With r2SCAN+rVV10 shifted to the HSE06 gap, we obtain for BaCuSbSe3 in Pbam a long-wavelength refractive index of 2.72, a high-frequency dielectric constant ε_∞ of 7.40, a n at 589 nm of 3.23, a long-wavelength refractive-index anisotropy of 0.009, a birefringence (λ = 589 nm) of 0.036 and a direct-transition absorption onset at α = 1 × 10⁴ cm⁻¹ of 1.93 eV.

Calculations on monoclinic Na3FeO3 in P2_1/c, no. 14 with r2SCAN+U shifted to the HSE06 gap yield a long-wavelength refractive index of 1.74, a high-frequency dielectric constant ε_∞ of 3.03, a n at 589 nm of 1.79, a long-wavelength refractive-index anisotropy of 0.050, a birefringence (λ = 589 nm) of 0.054 and an Abbe number V_d of 19.

Calculations on monoclinic rubidium orthoborate in P2_1/c, no. 14 with r2SCAN shifted to the HSE06 gap yield a long-wavelength refractive index of 1.61, a high-frequency dielectric constant ε_∞ of 2.59, a n at 589 nm of 1.63, a long-wavelength refractive-index anisotropy of 0.029, a birefringence (λ = 589 nm) of 0.032 and an Abbe number V_d of 48.

Calculations on Mg2PoSe in I-42d with r2SCAN shifted to the HSE06 gap + SOC yield a long-wavelength refractive index of 2.36, a high-frequency dielectric constant ε_∞ of 5.55, a n at 589 nm of 2.63, a long-wavelength refractive-index anisotropy of 0.000, a birefringence (λ = 589 nm) of 0.004 and a direct-transition absorption onset at α = 1 × 10⁴ cm⁻¹ of 2.02 eV.